Formula, Symmetry, System, Method, Remark, Result
tetragonal AgZr2, "I4/mmm, No. 139", "point defect Pb_Ag, substitution level 1/9", optB88-vdW, -, DOS within ~0.4 eV of EF 0.838 states/eV per atom
TiNbCAs, P-3m1, -, BEEF-vdW, -, DOS within ~0.4 eV of EF 0.300 states/eV per atom
monoclinic In2ZnSr2, "C2/m, No. 12", "point defect Vac_Zn^×, 30 atoms per supercell", r²SCAN+SOC, -, DOS within ~0.4 eV of EF 0.650 states/eV per atom
Heusler AlCo2Ti, -, "point defect Fe_Co, substitution level 1/16", r2SCAN meta-GGA, doubtful, DOS within ~0.4 eV of EF 0.334 states/eV per atom; spin polarization around the Fermi energy 76.19 %; total magnetization of the cell 6.999 Bohr magnetons; highest spin magnetic moment among all atomic sites 0.918 Bohr magnetons
tetragonal SnAl2Ag9, "P4/mmm, No. 123", "point defect C_i^×, 24 atoms per supercell", HSE06 hybrid DFT, -, DOS within ~0.4 eV of EF 0.243 states/eV per atom
monoclinic IrMgNa2O4, "P2/m, No. 10", -, DFT-LDA, -, DOS within ~0.4 eV of EF 0.514 states/eV per atom; highest spin magnetic moment among all atomic sites 0.004 Bohr magnetons
trigonal Ga3Co2, "P-3m1, No. 164", -, HSE12s, -, DOS within ~0.4 eV of EF 0.558 states/eV per atom; G_Hill 58.51 GPa; Young's modulus E in the Hill approximation 156.7 GPa; C11 261.4 GPa; C12 121.7 GPa; C13 90.69 GPa
orthorhombic Sn3AlCu4La2, "C222, No. 21", "point defect Ga_Sn (4-fold site), substitution level 1/9", HSE06 hybrid DFT, -, DOS within ~0.4 eV of EF 0.336 states/eV per atom
monoclinic InLa4Ge, "P21/m, No. 11", "point defect La_i^×, 24 atoms per supercell", r2SCAN meta-GGA, -, DOS within ~0.4 eV of EF 0.986 states/eV per atom
Ta2WVS8, Pmm2, "neutral Ta vacancy (site 2 of 2), 24-atom cell", r²SCAN+D3(BJ), -, DOS within ~0.4 eV of EF 0.446 states/eV per atom; spin polarization around the Fermi energy 6.61 %; total magnetization of the cell 0.452 Bohr magnetons; highest spin magnetic moment among all atomic sites 0.485 Bohr magnetons
trigonal W3Nb2Si3C8, "P3m1, No. 156", "point defect Ga_Si (site 1 of 3), dopant: Ga, 16.7%", HISS+SOC, -, DOS within ~0.4 eV of EF 0.307 states/eV per atom
cubic SnCd3Te4, "Pm-3m, No. 221", -, r2SCAN meta-GGA, -, DOS within ~0.4 eV of EF 0.180 states/eV per atom; G_Hill 25.65 GPa; Young's modulus E in the Hill approximation 66.10 GPa; enthalpy of mixing ΔH_mix from the Fm-3m end members SnTe and CdTe -12.04 meV per atom; Poisson's ratio (Voigt–Reuss–Hill average) 0.288; longitudinal sound velocity vl (polycrystalline) 3.529 km/s
InAl2N2As, Cm, -, HSE06 hybrid DFT, -, DOS within ~0.4 eV of EF 0.036 states/eV per atom
cubic Al12W, "Im-3, No. 204", "point defect Zn_Al, substitution level 1/24", HSEsol+SOC, -, DOS within ~0.4 eV of EF 0.299 states/eV per atom
tetragonal ZnPd4Y2Si3, "P-4m2, No. 115", "point defect Au_Zn, substitution level 1/4", r²SCAN-L, -, DOS within ~0.4 eV of EF 0.548 states/eV per atom
tetragonal InAu2Zr3, "P4/mmm, No. 123", -, HSE06 hybrid DFT, -, DOS within ~0.4 eV of EF 0.724 states/eV per atom
tetragonal BiZnPd5, "P4/mmm, No. 123", -, vdW-DF-C09, -, DOS within ~0.4 eV of EF 0.547 states/eV per atom
tetragonal Ga2CuRh2MnTi2, "P-4m2, No. 115", -, BEEF-vdW, -, DOS within ~0.4 eV of EF 0.430 states/eV per atom
trigonal OsRb2F6, "P-3m1, No. 164", "point defect F_i^×, 27 atoms per supercell", r2SCAN meta-GGA, "doubtful: the cells may differ in a second way, such as a distortion that only some of them made, so their differences needn't come from the stated change", DOS within ~0.4 eV of EF 0.161 states/eV per atom
Zr4In2N, I41/amd, "Hf substituting for Zr (14-fold site), 1 in 16", DFT (PBEsol), -, DOS within ~0.4 eV of EF 0.620 states/eV per atom
trigonal VNbTaN3, "P3m1, No. 156", -, LDA (VWN), -, DOS within ~0.4 eV of EF 0.191 states/eV per atom
trigonal ordered WVS2.5Se1.5, "P3m1, No. 156", "point defect P_S (site 1 of 5), dopant: P, 20%", rev-vdW-DF2, -, DOS within ~0.4 eV of EF 0.381 states/eV per atom; spin polarization around the Fermi energy -5.82 %; total magnetization of the cell 1.056 Bohr magnetons; highest spin magnetic moment among all atomic sites 0.777 Bohr magnetons
U2Ir2Sn, P4/mbm, "neutral Ir-on-Sn antisite, 30-atom cell", LDA+SOC, -, DOS within ~0.4 eV of EF 1.966 states/eV per atom; total magnetization of the cell 4.056 Bohr magnetons; highest spin magnetic moment among all atomic sites 0.366 Bohr magnetons; magnitude of the largest atomic orbital magnetic moment 0.704 Bohr magnetons
trigonal Al3Ru6Ta2Ti, "P-3m1, No. 164", "point defect Vac_Ta^×, 36 atoms per supercell", SG4, -, DOS within ~0.4 eV of EF 0.668 states/eV per atom
orthorhombic Ta2YN4, "Cmcm, No. 63", "point defect C_i^×, 42 atoms per supercell", r²SCAN+SOC, -, DOS within ~0.4 eV of EF 0.023 states/eV per atom
orthorhombic Cu2PdLa5, "Fmmm, No. 69", -, OFR2, -, DOS within ~0.4 eV of EF 1.231 states/eV per atom
trigonal SnCuCa, "P31m, No. 157", "point defect Vac_Ca^×, 27 atoms per supercell", HSE06 hybrid DFT, -, DOS within ~0.4 eV of EF 0.395 states/eV per atom
tetragonal Al4Ir5Mo, "P4/mmm, No. 123", "point defect Vac_Mo^×, 40 atoms per supercell", HSE06 hybrid DFT, -, DOS within ~0.4 eV of EF 0.224 states/eV per atom
Nb2C, P-3m1, "Fe substituting for Nb, 1 in 18", r2SCAN meta-GGA, -, DOS within ~0.4 eV of EF 0.467 states/eV per atom
hexagonal AlTi2O, "P63/mmc, No. 194", -, WC, -, DOS within ~0.4 eV of EF 0.604 states/eV per atom
Ge6C, C2/m, "Sb substituting for Ge (site 5 of 6), 1 in 24", SOGGA, -, DOS within ~0.4 eV of EF 0.115 states/eV per atom
tetragonal Mo4BSi, "P4/mcc, No. 124", -, optPBE-vdW, -, DOS within ~0.4 eV of EF 0.721 states/eV per atom